Relaxed structures from a DFT study of Cd substituting for Ti at the (11-21)[1-100] symmetric tilt grain boundary in hcp Ti; one Cd atom per 0.25 nm² of boundary, pulled along its normal at 0 K with the lateral lattice held, 36-site bicrystal 5.1 Å across at its narrowest with boundaries 13 Å apart

They can include metastable forms, forms that only their symmetry keeps from distorting, and reference structures, such as a clean host or a free molecule. Many lattices were held, and may come from another functional. Learned potentials proposed many of the starting structures, and made any amorphous part.

A periodic cell (2 Cd and 34 Ti atoms), relaxed in r2SCAN with the lattice held, which leaves a tensile stress of 0.2 GPa along z:
36
Lattice="5.0919 0 0 2.546 4.8719 0 0 0 25.1305" pbc="T T T"
Ti 2.62 0.532 0.312
Ti 3.789 3.21 0.997
Cd 5.317 0.984 1.733
Ti 6.183 3.644 2.53
Ti 2.826 1.549 3.129
Ti 3.708 4.14 3.862
Ti 5.251 1.872 4.582
Ti 6.14 4.52 5.252
Ti 2.743 2.339 5.87
Ti 1.073 0.111 6.71
Ti 5.312 2.802 7.327
Ti 3.656 0.578 7.997
Ti 2.65 3.18 8.717
Ti 0.987 0.899 9.45
Ti 5.27 3.679 10.046
Cd 3.59 1.469 10.847
Ti 2.56 4.112 11.583
Ti 1.196 1.906 12.268
Ti 4.987 4.332 12.902
Ti 3.847 1.763 13.652
Ti 2.26 3.913 14.315
Ti 1.423 1.197 15.015
Ti 4.851 3.409 15.73
Ti 3.98 0.764 16.431
Ti 2.325 2.983 17.078
Ti 1.45 0.342 17.812
Ti 4.863 2.554 18.504
Ti 6.587 4.741 19.207
Ti 2.363 2.083 19.9
Ti 4.034 4.313 20.63
Ti 4.925 1.661 21.28
Ti 6.601 3.887 21.982
Ti 2.389 1.224 22.693
Ti 4.09 3.383 23.396
Ti 5.059 0.665 24.061
Ti 6.462 2.972 24.8

A periodic cell (2 Cd and 34 Ti atoms), relaxed in r2SCAN with the lattice held, which leaves a tensile stress of 5.2 GPa along z:
36
Lattice="5.0919 0 0 2.546 4.8719 0 0 0 25.8844" pbc="T T T"
Ti 2.626 0.535 0.319
Ti 3.772 3.225 1.021
Cd 5.322 0.993 1.775
Ti 6.166 3.647 2.614
Ti 2.842 1.547 3.237
Ti 3.671 4.144 3.977
Ti 5.267 1.876 4.717
Ti 6.117 4.519 5.405
Ti 2.765 2.344 6.049
Ti 1.051 0.106 6.909
Ti 5.337 2.804 7.55
Ti 3.642 0.575 8.24
Ti 2.688 3.177 8.982
Ti 0.973 0.901 9.72
Ti 5.288 3.68 10.337
Cd 3.589 1.467 11.186
Ti 2.566 4.101 11.936
Ti 1.195 1.893 12.639
Ti 4.986 4.321 13.292
Ti 3.86 1.756 14.063
Ti 2.244 3.903 14.738
Ti 1.442 1.191 15.472
Ti 4.831 3.402 16.212
Ti 4.002 0.754 16.927
Ti 2.306 2.977 17.593
Ti 1.472 0.335 18.346
Ti 4.841 2.547 19.058
Ti 6.608 4.731 19.782
Ti 2.342 2.075 20.498
Ti 4.053 4.302 21.243
Ti 4.906 1.654 21.914
Ti 6.621 3.88 22.632
Ti 2.369 1.209 23.365
Ti 4.1 3.375 24.102
Ti 5.05 0.655 24.786
Ti 6.461 2.969 25.532

A periodic cell (2 Cd and 34 Ti atoms), relaxed in r2SCAN with the lattice held, which leaves a tensile stress of 9.2 GPa along z:
36
Lattice="5.0919 0 0 2.546 4.8719 0 0 0 26.6384" pbc="T T T"
Ti 2.638 0.52 0.324
Ti 3.749 3.227 1.04
Cd 5.335 0.996 1.823
Ti 6.148 3.654 2.702
Ti 2.857 1.549 3.351
Ti 3.643 4.147 4.095
Ti 5.284 1.881 4.85
Ti 6.101 4.521 5.552
Ti 2.795 2.351 6.231
Ti 1.03 0.118 7.102
Ti 5.36 2.818 7.779
Ti 3.632 0.587 8.48
Ti 2.722 3.192 9.237
Ti 0.965 0.915 9.985
Ti 5.315 3.691 10.624
Cd 3.582 1.484 11.512
Ti 2.587 4.118 12.296
Ti 1.188 1.923 13.011
Ti 4.993 4.359 13.68
Ti 3.87 1.801 14.461
Ti 2.226 3.935 15.159
Ti 1.475 1.213 15.931
Ti 4.812 3.409 16.696
Ti 4.02 0.76 17.426
Ti 2.293 2.99 18.108
Ti 1.495 0.348 18.873
Ti 4.815 2.552 19.607
Ti 6.631 4.729 20.362
Ti 2.319 2.067 21.101
Ti 4.067 4.293 21.851
Ti 4.889 1.651 22.544
Ti 6.644 3.874 23.284
Ti 2.339 1.185 24.03
Ti 4.105 3.351 24.811
Ti 5.04 0.627 25.517
Ti 6.46 2.947 26.258

A periodic cell (2 Cd and 34 Ti atoms), relaxed in r2SCAN with the lattice held, which leaves a tensile stress of 11.7 GPa along z:
36
Lattice="5.0919 0 0 2.546 4.8719 0 0 0 27.3923" pbc="T T T"
Ti 2.729 0.473 0.292
Ti 3.647 3.264 1.041
Cd 5.474 1.121 1.893
Ti 6.173 3.819 2.806
Ti 2.941 1.683 3.505
Ti 3.687 4.277 4.245
Ti 5.373 2.014 4.979
Ti 6.156 4.658 5.691
Ti 2.909 2.499 6.426
Ti 1.066 0.307 7.31
Ti 5.45 3 8.013
Ti 3.679 0.777 8.724
Ti 2.791 3.389 9.461
Ti 0.988 1.09 10.298
Ti 5.432 3.888 10.844
Cd 3.573 1.746 11.857
Ti 2.463 4.305 12.739
Ti 1.149 2.016 13.509
Ti 4.955 4.452 13.829
Ti 3.778 1.929 14.878
Ti 7.04 3.953 15.577
Ti 1.566 0.965 16.321
Ti 4.799 3.212 17.259
Ti 4.003 0.592 17.984
Ti 2.269 2.846 18.525
Ti 1.484 0.252 19.413
Ti 4.706 2.391 20.175
Ti 6.635 4.497 20.93
Ti 2.304 1.871 21.754
Ti 4.05 4.107 22.435
Ti 4.872 1.488 23.127
Ti 6.668 3.712 23.966
Ti 2.241 0.923 24.678
Ti 3.974 3.053 25.527
Ti 5.104 0.423 26.303
Ti 6.456 2.827 26.857

A periodic cell (2 Cd and 34 Ti atoms), relaxed in r2SCAN with the lattice held, which leaves a tensile stress of 13.5 GPa along z:
36
Lattice="5.0919 0 0 2.546 4.8719 0 0 0 28.1462" pbc="T T T"
Ti 2.691 0.296 0.091
Ti 3.554 3.027 1.02
Cd 0.601 1.052 1.967
Ti 6.116 3.866 2.869
Ti 3.014 1.713 3.758
Ti 3.687 4.292 4.453
Ti 5.44 2.041 5.129
Ti 6.205 4.65 5.852
Ti 3.044 2.505 6.693
Ti 1.059 0.394 7.526
Ti 5.502 3.088 8.312
Ti 3.719 0.845 9.042
Ti 2.872 3.469 9.728
Ti 1.04 1.149 10.592
Ti 5.517 3.942 11.189
Cd 3.595 1.832 12.2
Ti 2.505 4.392 13.151
Ti 1.174 2.106 13.903
Ti 4.985 4.535 14.222
Ti 3.8 2.015 15.28
Ti 7.037 4.022 16.009
Ti 1.585 1.045 16.74
Ti 4.765 3.271 17.728
Ti 4.011 0.629 18.443
Ti 2.236 2.865 19.039
Ti 1.484 0.262 19.932
Ti 4.664 2.379 20.688
Ti 6.578 4.497 21.458
Ti 2.234 1.9 22.335
Ti 4.015 4.116 22.915
Ti 4.803 1.517 23.709
Ti 6.739 3.679 24.643
Ti 2.03 0.733 25.287
Ti 3.84 2.767 26.253
Ti 5.122 0.183 27.135
Ti 6.381 2.63 27.443

A periodic cell (2 Cd and 34 Ti atoms), relaxed in r2SCAN with the lattice held, which leaves a tensile stress of 15.0 GPa along z:
36
Lattice="5.0919 0 0 2.546 4.8719 0 0 0 28.9001" pbc="T T T"
Ti 2.685 0.189 0.032
Ti 3.531 2.923 0.999
Cd 0.654 0.974 1.995
Ti 6.09 3.803 2.974
Ti 3.044 1.675 3.879
Ti 3.691 4.257 4.555
Ti 5.461 2.003 5.271
Ti 6.179 4.625 5.98
Ti 3.111 2.513 6.864
Ti 1.019 0.449 7.751
Ti 5.53 3.168 8.562
Ti 3.725 0.922 9.296
Ti 2.894 3.546 9.992
Ti 1.04 1.228 10.834
Ti 5.556 4.025 11.485
Cd 3.588 1.942 12.513
Ti 2.511 4.517 13.532
Ti 1.207 2.217 14.276
Ti 4.992 4.628 14.616
Ti 3.828 2.108 15.64
Ti 7.051 4.121 16.42
Ti 1.648 1.173 17.163
Ti 4.689 3.309 18.18
Ti 4.022 0.618 18.954
Ti 2.183 2.819 19.646
Ti 1.462 0.195 20.476
Ti 4.68 2.354 21.24
Ti 6.55 4.514 22.037
Ti 2.168 1.895 22.893
Ti 4.008 4.077 23.506
Ti 4.752 1.461 24.367
Ti 6.768 3.578 25.325
Ti 2.002 0.625 25.946
Ti 3.833 2.663 26.969
Ti 5.12 0.081 27.851
Ti 6.381 2.521 28.146

A periodic cell (2 Cd and 34 Ti atoms), relaxed in r2SCAN with the lattice held, which leaves a tensile stress of 15.0 GPa along z:
36
Lattice="5.0919 0 0 2.546 4.8719 0 0 0 29.0886" pbc="T T T"
Ti 2.684 0.182 -0.002
Ti 3.509 2.922 0.975
Cd 0.662 0.994 1.968
Ti 6.08 3.832 2.967
Ti 3.049 1.718 3.872
Ti 3.691 4.305 4.548
Ti 5.46 2.053 5.27
Ti 6.173 4.681 5.973
Ti 3.126 2.578 6.857
Ti 0.986 0.544 7.767
Ti 5.542 3.289 8.591
Ti 3.721 1.046 9.316
Ti 2.888 3.672 10.018
Ti 1.031 1.358 10.82
Ti 5.571 4.174 11.497
Cd 3.617 2.164 12.565
Ti 7.424 4.721 13.722
Ti 1.382 2.141 14.432
Ti 4.898 4.429 14.81
Ti 3.91 1.907 15.853
Ti 7.067 3.974 16.572
Ti 1.619 1.075 17.324
Ti 4.668 3.234 18.363
Ti 4.027 0.524 19.102
Ti 2.178 2.729 19.83
Ti 1.455 0.1 20.649
Ti 4.68 2.271 21.406
Ti 6.531 4.443 22.205
Ti 2.16 1.836 23.056
Ti 3.993 4.022 23.658
Ti 4.748 1.422 24.53
Ti 6.762 3.539 25.478
Ti 1.998 0.592 26.097
Ti 3.82 2.636 27.131
Ti 5.117 0.058 28.004
Ti 6.372 2.503 28.3

A periodic cell (2 Cd and 34 Ti atoms), relaxed in PBEsol with the lattice held, which leaves a compressive stress of 0.1 GPa along z:
36
Lattice="5.0243 0 0 2.5122 4.8072 0 0 0 24.7968" pbc="T T T"
Ti 2.617 0.527 0.291
Ti 3.729 3.197 0.974
Cd 5.256 0.99 1.699
Ti 6.102 3.61 2.494
Ti 2.789 1.532 3.075
Ti 3.671 4.09 3.807
Ti 5.178 1.838 4.519
Ti 6.062 4.462 5.175
Ti 2.698 2.296 5.777
Ti 1.068 0.097 6.618
Ti 5.241 2.739 7.221
Ti 3.612 0.555 7.877
Ti 2.608 3.111 8.588
Ti 0.977 0.862 9.32
Ti 5.2 3.589 9.902
Cd 3.535 1.401 10.696
Ti 2.554 4.001 11.421
Ti 1.149 1.868 12.103
Ti 4.914 4.275 12.735
Ti 3.782 1.746 13.471
Ti 2.242 3.879 14.118
Ti 1.396 1.205 14.826
Ti 4.78 3.381 15.513
Ti 3.921 0.763 16.211
Ti 2.298 2.956 16.85
Ti 1.432 0.342 17.569
Ti 4.804 2.526 18.243
Ti 6.502 4.681 18.947
Ti 2.337 2.057 19.622
Ti 3.984 4.251 20.342
Ti 4.872 1.637 20.98
Ti 6.525 3.827 21.678
Ti 2.372 1.196 22.366
Ti 4.042 3.329 23.074
Ti 5.009 0.653 23.719
Ti 6.391 2.929 24.46

A periodic cell (2 Cd and 34 Ti atoms), relaxed in PBEsol with the lattice held, which leaves a tensile stress of 4.7 GPa along z:
36
Lattice="5.0243 0 0 2.5122 4.8072 0 0 0 25.5407" pbc="T T T"
Ti 2.615 0.532 0.297
Ti 3.726 3.195 0.993
Cd 5.253 0.979 1.74
Ti 6.075 3.6 2.584
Ti 2.798 1.52 3.181
Ti 3.625 4.082 3.918
Ti 5.185 1.83 4.652
Ti 6.025 4.451 5.325
Ti 2.714 2.29 5.951
Ti 1.031 0.086 6.815
Ti 5.257 2.735 7.443
Ti 3.585 0.547 8.117
Ti 2.637 3.103 8.85
Ti 0.95 0.86 9.584
Ti 5.206 3.582 10.189
Cd 3.517 1.391 11.025
Ti 2.555 3.988 11.771
Ti 1.131 1.863 12.466
Ti 4.905 4.274 13.124
Ti 3.782 1.75 13.869
Ti 2.22 3.88 14.538
Ti 1.407 1.215 15.277
Ti 4.751 3.385 15.985
Ti 3.931 0.769 16.702
Ti 2.269 2.965 17.362
Ti 1.444 0.351 18.094
Ti 4.777 2.54 18.791
Ti 6.518 4.693 19.516
Ti 2.307 2.069 20.21
Ti 3.997 4.263 20.954
Ti 4.844 1.652 21.607
Ti 6.536 3.845 22.317
Ti 2.346 1.216 23.034
Ti 4.067 3.347 23.77
Ti 4.993 0.659 24.434
Ti 6.386 2.935 25.205

A periodic cell (2 Cd and 34 Ti atoms), relaxed in PBEsol with the lattice held, which leaves a tensile stress of 8.3 GPa along z:
36
Lattice="5.0243 0 0 2.5122 4.8072 0 0 0 26.2846" pbc="T T T"
Ti 2.645 0.471 0.208
Ti 3.848 3.036 0.956
Cd 5.262 0.754 1.777
Ti 5.993 3.424 2.749
Ti 2.798 1.367 3.254
Ti 3.574 3.917 4.055
Ti 5.155 1.661 4.803
Ti 5.947 4.296 5.487
Ti 2.687 2.133 6.108
Ti 3.466 4.746 7.022
Ti 5.243 2.606 7.678
Ti 3.517 0.432 8.36
Ti 2.618 2.986 9.118
Ti 0.89 0.755 9.842
Ti 5.177 3.455 10.466
Cd 3.455 1.264 11.346
Ti 2.632 3.901 12.121
Ti 1.067 1.86 12.816
Ti 4.904 4.322 13.597
Ti 3.761 1.852 14.25
Ti 2.291 4.036 14.948
Ti 1.431 1.392 15.723
Ti 4.734 3.533 16.447
Ti 3.949 0.916 17.196
Ti 2.269 3.125 17.87
Ti 1.453 0.526 18.591
Ti 4.752 2.731 19.328
Ti 4.073 0.039 20.05
Ti 2.305 2.193 20.791
Ti 4.023 4.421 21.63
Ti 4.843 1.827 22.17
Ti 6.542 4.052 22.89
Ti 2.262 1.461 23.75
Ti 4.315 3.368 24.475
Ti 5.057 0.58 25.144
Ti 6.428 2.872 26.149

A periodic cell (2 Cd and 34 Ti atoms), relaxed in PBEsol with the lattice held, which leaves a tensile stress of 11.1 GPa along z:
36
Lattice="5.0243 0 0 2.5122 4.8072 0 0 0 27.0285" pbc="T T T"
Ti 2.642 0.406 0.191
Ti 3.831 2.97 0.939
Cd 5.262 0.686 1.819
Ti 5.938 3.379 2.806
Ti 2.784 1.321 3.354
Ti 3.521 3.858 4.175
Ti 5.161 1.62 4.905
Ti 5.918 4.247 5.605
Ti 2.722 2.089 6.3
Ti 3.398 4.751 7.18
Ti 5.243 2.619 7.91
Ti 3.488 0.434 8.609
Ti 2.639 3.001 9.347
Ti 0.87 0.753 10.074
Ti 5.21 3.449 10.744
Cd 3.411 1.293 11.659
Ti 2.669 3.964 12.49
Ti 1.057 1.929 13.203
Ti 4.915 4.398 14.012
Ti 3.763 1.941 14.629
Ti 2.307 4.126 15.36
Ti 1.485 1.471 16.179
Ti 4.717 3.574 16.904
Ti 3.974 0.954 17.69
Ti 2.263 3.165 18.389
Ti 1.49 0.557 19.098
Ti 4.739 2.752 19.879
Ti 4.121 0.042 20.628
Ti 2.292 2.171 21.387
Ti 4.048 4.404 22.24
Ti 4.83 1.804 22.803
Ti 6.569 4.02 23.529
Ti 2.233 1.412 24.439
Ti 4.338 3.309 25.166
Ti 5.054 0.504 25.864
Ti 6.417 2.81 26.893

A periodic cell (2 Cd and 34 Ti atoms), relaxed in PBEsol with the lattice held, which leaves a tensile stress of 13.0 GPa along z:
36
Lattice="5.0243 0 0 2.5122 4.8072 0 0 0 27.7724" pbc="T T T"
Ti 2.637 0.302 0.176
Ti 3.802 2.877 0.911
Cd 5.267 0.601 1.864
Ti 5.88 3.324 2.844
Ti 2.764 1.263 3.451
Ti 3.469 3.78 4.289
Ti 5.159 1.561 4.979
Ti 5.892 4.173 5.707
Ti 2.767 2.031 6.479
Ti 3.31 4.76 7.32
Ti 5.225 2.644 8.133
Ti 3.453 0.43 8.858
Ti 2.656 3.018 9.535
Ti 0.837 0.747 10.262
Ti 5.27 3.441 11.036
Cd 3.298 1.369 11.962
Ti 2.719 4.12 12.868
Ti 6.085 2.082 13.678
Ti 4.94 4.562 14.464
Ti 3.739 2.131 14.973
Ti 2.364 4.335 15.761
Ti 1.608 1.618 16.669
Ti 4.682 3.637 17.345
Ti 4.019 0.985 18.2
Ti 2.279 3.197 18.954
Ti 1.554 0.567 19.628
Ti 4.759 2.755 20.438
Ti 4.162 0.043 21.228
Ti 2.29 2.155 21.995
Ti 4.085 4.373 22.833
Ti 4.835 1.758 23.453
Ti 6.613 3.956 24.196
Ti 2.209 1.308 25.127
Ti 4.343 3.213 25.859
Ti 5.05 0.4 26.601
Ti 6.4 2.708 27.616

A periodic cell (2 Cd and 34 Ti atoms), relaxed in PBEsol with the lattice held, which leaves a tensile stress of 14.5 GPa along z:
36
Lattice="5.0243 0 0 2.5122 4.8072 0 0 0 28.5163" pbc="T T T"
Ti 2.627 0.183 0.166
Ti 3.788 2.759 0.889
Cd 5.274 0.49 1.906
Ti 5.836 3.235 2.905
Ti 2.763 1.177 3.56
Ti 3.437 3.696 4.382
Ti 5.15 1.482 5.087
Ti 5.857 4.096 5.816
Ti 2.792 1.976 6.627
Ti 3.246 4.741 7.494
Ti 5.233 2.651 8.35
Ti 3.426 0.443 9.069
Ti 2.656 3.036 9.772
Ti 0.797 0.767 10.475
Ti 5.299 3.475 11.301
Cd 3.212 1.438 12.282
Ti 2.765 4.249 13.242
Ti 6.084 2.204 14.112
Ti 4.968 4.7 14.899
Ti 3.734 2.286 15.354
Ti 2.417 4.517 16.159
Ti 1.674 1.771 17.127
Ti 4.658 3.751 17.781
Ti 4.067 1.06 18.668
Ti 2.288 3.257 19.485
Ti 1.617 0.595 20.163
Ti 4.768 2.756 20.992
Ti 4.186 0.042 21.81
Ti 2.293 2.15 22.594
Ti 4.123 4.346 23.418
Ti 4.834 1.709 24.088
Ti 6.656 3.882 24.863
Ti 2.181 1.188 25.815
Ti 4.342 3.105 26.554
Ti 5.041 0.288 27.334
Ti 1.368 2.597 28.333

A periodic cell (2 Cd and 34 Ti atoms), relaxed in PBEsol with the lattice held, which leaves a tensile stress of 15.8 GPa along z:
36
Lattice="5.0243 0 0 2.5122 4.8072 0 0 0 29.2602" pbc="T T T"
Ti 2.632 0.052 0.168
Ti 3.752 2.657 0.867
Cd 0.276 0.408 1.957
Ti 5.795 3.173 2.977
Ti 2.785 1.122 3.702
Ti 3.424 3.657 4.487
Ti 5.159 1.444 5.228
Ti 5.84 4.062 5.946
Ti 2.82 1.963 6.777
Ti 3.229 4.736 7.691
Ti 5.261 2.661 8.561
Ti 3.422 0.468 9.258
Ti 2.664 3.061 10.016
Ti 0.769 0.807 10.712
Ti 5.338 3.551 11.535
Cd 3.172 1.526 12.62
Ti 2.786 4.357 13.645
Ti 6.069 2.314 14.522
Ti 2.459 0.019 15.311
Ti 3.733 2.415 15.789
Ti 7.442 4.651 16.586
Ti 1.689 1.901 17.577
Ti 4.629 3.869 18.24
Ti 4.094 1.15 19.147
Ti 2.272 3.315 20.002
Ti 1.647 0.628 20.703
Ti 4.75 2.756 21.547
Ti 4.192 0.03 22.386
Ti 2.276 2.127 23.189
Ti 4.143 4.297 24.011
Ti 4.816 1.636 24.724
Ti 6.685 3.78 25.53
Ti 2.149 1.042 26.49
Ti 4.325 2.973 27.253
Ti 5.029 0.155 28.059
Ti 1.351 2.461 29.016

A periodic cell (2 Cd and 34 Ti atoms), relaxed in PBEsol with the lattice held, which leaves a tensile stress of 16.4 GPa along z:
36
Lattice="5.0243 0 0 2.5122 4.8072 0 0 0 30.0041" pbc="T T T"
Ti 5.226 4.679 0.204
Ti 3.619 2.632 0.851
Cd 0.387 0.456 2.043
Ti 5.763 3.244 3.155
Ti 2.858 1.201 3.941
Ti 3.447 3.773 4.682
Ti 5.2 1.551 5.467
Ti 5.867 4.166 6.149
Ti 2.855 2.066 6.996
Ti 0.758 0.015 7.945
Ti 5.305 2.738 8.807
Ti 3.453 0.551 9.482
Ti 2.694 3.136 10.285
Ti 0.776 0.9 10.981
Ti 5.392 3.67 11.784
Cd 3.176 1.642 12.966
Ti 2.768 4.45 14.061
Ti 6.059 2.421 14.909
Ti 2.436 0.123 15.694
Ti 3.737 2.501 16.233
Ti 7.385 4.707 17.019
Ti 1.673 1.962 18.008
Ti 4.59 3.927 18.704
Ti 4.086 1.187 19.608
Ti 2.231 3.322 20.481
Ti 1.64 0.61 21.204
Ti 4.696 2.693 22.053
Ti 6.694 4.745 22.936
Ti 2.217 2.004 23.751
Ti 4.113 4.139 24.547
Ti 4.774 1.472 25.337
Ti 6.707 3.576 26.123
Ti 2.122 0.786 27.039
Ti 4.254 2.767 27.947
Ti 7.501 4.741 28.7
Ti 1.344 2.227 29.534

A periodic cell (2 Cd and 34 Ti atoms), relaxed in PBEsol with the lattice held, which leaves a tensile stress of 16.5 GPa along z:
36
Lattice="5.0243 0 0 2.5122 4.8072 0 0 0 30.3761" pbc="T T T"
Ti 5.253 4.609 0.159
Ti 3.608 2.59 0.781
Cd 0.425 0.42 2.045
Ti 5.739 3.22 3.234
Ti 2.886 1.204 4.036
Ti 3.446 3.811 4.745
Ti 5.206 1.575 5.587
Ti 5.862 4.203 6.238
Ti 2.843 2.097 7.071
Ti 0.795 0.016 8.052
Ti 5.337 2.733 8.901
Ti 3.468 0.563 9.538
Ti 2.712 3.132 10.408
Ti 0.766 0.926 11.084
Ti 5.423 3.73 11.867
Cd 3.17 1.698 13.156
Ti 2.761 4.497 14.32
Ti 6.057 2.481 15.142
Ti 2.427 0.186 15.91
Ti 3.754 2.545 16.503
Ti 7.339 4.716 17.276
Ti 1.67 1.974 18.254
Ti 4.591 3.942 18.979
Ti 4.087 1.204 19.874
Ti 2.223 3.325 20.736
Ti 1.638 0.611 21.476
Ti 4.683 2.681 22.329
Ti 6.704 4.72 23.215
Ti 2.216 1.969 24.032
Ti 4.116 4.099 24.837
Ti 4.77 1.425 25.63
Ti 6.716 3.518 26.41
Ti 2.126 0.722 27.339
Ti 4.269 2.7 28.261
Ti 2.478 4.658 28.996
Ti 1.347 2.144 29.839

A periodic cell (2 Cd and 34 Ti atoms), relaxed in RPBE with the lattice held, which leaves a compressive stress of 0.2 GPa along z:
36
Lattice="5.1397 0 0 2.5699 4.9176 0 0 0 25.3664" pbc="T T T"
Ti 2.652 0.542 0.298
Ti 3.818 3.244 1.005
Cd 5.365 0.991 1.741
Ti 6.232 3.677 2.547
Ti 2.845 1.552 3.166
Ti 3.738 4.162 3.905
Ti 5.302 1.887 4.621
Ti 6.204 4.556 5.295
Ti 2.77 2.344 5.933
Ti 1.082 0.102 6.755
Ti 5.358 2.808 7.393
Ti 3.69 0.561 8.067
Ti 2.684 3.203 8.783
Ti 1.008 0.894 9.522
Ti 5.331 3.688 10.14
Cd 3.628 1.457 10.947
Ti 2.604 4.121 11.683
Ti 1.202 1.904 12.389
Ti 5.037 4.349 13.04
Ti 3.885 1.759 13.796
Ti 2.304 3.941 14.452
Ti 1.432 1.22 15.167
Ti 4.897 3.449 15.875
Ti 4.02 0.773 16.584
Ti 2.349 3.01 17.245
Ti 1.465 0.338 17.977
Ti 4.917 2.574 18.671
Ti 6.643 4.788 19.383
Ti 2.386 2.107 20.077
Ti 4.073 4.352 20.809
Ti 4.972 1.672 21.47
Ti 6.665 3.914 22.179
Ti 2.42 1.224 22.887
Ti 4.116 3.421 23.602
Ti 5.107 0.686 24.258
Ti 6.525 3.015 25.012

A periodic cell (2 Cd and 34 Ti atoms), relaxed in RPBE with the lattice held, which leaves a tensile stress of 4.2 GPa along z:
36
Lattice="5.1397 0 0 2.5699 4.9176 0 0 0 26.1274" pbc="T T T"
Ti 2.659 0.55 0.304
Ti 3.801 3.263 1.028
Cd 5.372 1.007 1.783
Ti 6.214 3.691 2.635
Ti 2.86 1.562 3.277
Ti 3.701 4.177 4.022
Ti 5.316 1.9 4.759
Ti 6.179 4.565 5.448
Ti 2.792 2.36 6.113
Ti 1.059 0.111 6.956
Ti 5.382 2.823 7.619
Ti 3.674 0.571 8.31
Ti 2.717 3.213 9.047
Ti 0.991 0.906 9.794
Ti 5.349 3.7 10.429
Cd 3.621 1.472 11.287
Ti 2.595 4.127 12.047
Ti 1.198 1.898 12.77
Ti 5.032 4.338 13.427
Ti 3.894 1.748 14.214
Ti 2.275 3.922 14.884
Ti 1.446 1.202 15.627
Ti 4.877 3.432 16.362
Ti 4.037 0.757 17.086
Ti 2.326 2.996 17.763
Ti 1.485 0.323 18.519
Ti 4.894 2.558 19.232
Ti 6.661 4.772 19.966
Ti 2.364 2.092 20.679
Ti 4.089 4.336 21.428
Ti 4.952 1.66 22.112
Ti 6.683 3.9 22.837
Ti 2.403 1.207 23.566
Ti 4.122 3.413 24.314
Ti 5.096 0.679 24.986
Ti 6.523 3.017 25.75

A periodic cell (2 Cd and 34 Ti atoms), relaxed in RPBE with the lattice held, which leaves a tensile stress of 7.6 GPa along z:
36
Lattice="5.1397 0 0 2.5699 4.9176 0 0 0 26.8884" pbc="T T T"
Ti 2.676 0.523 0.298
Ti 3.776 3.26 1.033
Cd 5.394 1.011 1.834
Ti 6.194 3.704 2.727
Ti 2.878 1.566 3.393
Ti 3.678 4.177 4.148
Ti 5.335 1.902 4.892
Ti 6.168 4.562 5.595
Ti 2.825 2.36 6.296
Ti 1.04 0.117 7.151
Ti 5.407 2.832 7.849
Ti 3.67 0.574 8.553
Ti 2.752 3.217 9.297
Ti 0.985 0.906 10.057
Ti 5.383 3.697 10.713
Cd 3.613 1.479 11.614
Ti 2.613 4.137 12.416
Ti 1.193 1.916 13.152
Ti 5.039 4.362 13.819
Ti 3.904 1.779 14.617
Ti 2.255 3.941 15.311
Ti 1.478 1.209 16.091
Ti 4.86 3.426 16.852
Ti 4.055 0.751 17.591
Ti 2.315 2.998 18.284
Ti 1.509 0.325 19.05
Ti 4.87 2.553 19.785
Ti 6.688 4.758 20.55
Ti 2.346 2.073 21.287
Ti 4.106 4.316 22.039
Ti 4.942 1.646 22.744
Ti 6.708 3.887 23.49
Ti 2.376 1.174 24.234
Ti 4.136 3.378 25.024
Ti 5.097 0.635 25.725
Ti 6.523 2.981 26.477

A periodic cell (2 Cd and 34 Ti atoms), relaxed in RPBE with the lattice held, which leaves a tensile stress of 9.7 GPa along z:
36
Lattice="5.1397 0 0 2.5699 4.9176 0 0 0 27.6494" pbc="T T T"
Ti 2.75 0.46 0.267
Ti 3.653 3.292 1.022
Cd 5.517 1.133 1.899
Ti 6.198 3.868 2.848
Ti 2.952 1.708 3.562
Ti 3.708 4.316 4.308
Ti 5.408 2.044 5.032
Ti 6.209 4.705 5.742
Ti 2.928 2.513 6.502
Ti 1.066 0.311 7.361
Ti 5.485 3.018 8.093
Ti 3.711 0.769 8.802
Ti 2.817 3.415 9.528
Ti 1.009 1.085 10.355
Ti 5.495 3.9 10.954
Cd 3.609 1.749 11.959
Ti 2.493 4.342 12.878
Ti 1.183 2.018 13.648
Ti 5.008 4.452 13.999
Ti 3.837 1.886 15.029
Ti 7.145 3.944 15.742
Ti 1.563 0.993 16.488
Ti 4.838 3.238 17.414
Ti 4.043 0.58 18.149
Ti 2.28 2.834 18.743
Ti 1.493 0.196 19.6
Ti 4.783 2.381 20.367
Ti 6.68 4.545 21.13
Ti 2.316 1.879 21.926
Ti 4.083 4.126 22.632
Ti 4.912 1.471 23.355
Ti 6.722 3.704 24.165
Ti 2.295 0.92 24.889
Ti 4.019 3.106 25.743
Ti 5.141 0.428 26.497
Ti 6.517 2.848 27.083

A periodic cell (2 Cd and 34 Ti atoms), relaxed in RPBE with the lattice held, which leaves a tensile stress of 11.3 GPa along z:
36
Lattice="5.1397 0 0 2.5699 4.9176 0 0 0 28.4104" pbc="T T T"
Ti 2.728 0.303 0.098
Ti 3.574 3.114 1
Cd 5.687 1.081 1.963
Ti 6.144 3.908 2.946
Ti 3.01 1.751 3.783
Ti 3.706 4.349 4.501
Ti 5.456 2.088 5.192
Ti 6.233 4.729 5.906
Ti 3.019 2.551 6.742
Ti 1.051 0.4 7.583
Ti 5.524 3.115 8.371
Ti 3.732 0.854 9.092
Ti 2.869 3.508 9.796
Ti 1.032 1.169 10.627
Ti 5.555 3.985 11.275
Cd 3.614 1.868 12.297
Ti 2.491 4.464 13.287
Ti 1.216 2.109 14.051
Ti 5.011 4.52 14.396
Ti 3.855 1.955 15.423
Ti 7.138 4.011 16.172
Ti 1.59 1.068 16.921
Ti 4.791 3.277 17.877
Ti 4.036 0.599 18.625
Ti 2.238 2.841 19.278
Ti 1.488 0.19 20.113
Ti 4.744 2.363 20.884
Ti 6.636 4.537 21.684
Ti 2.244 1.883 22.507
Ti 4.051 4.111 23.142
Ti 4.856 1.475 23.948
Ti 6.782 3.653 24.847
Ti 2.123 0.751 25.504
Ti 3.916 2.843 26.474
Ti 5.172 0.208 27.308
Ti 6.475 2.667 27.701
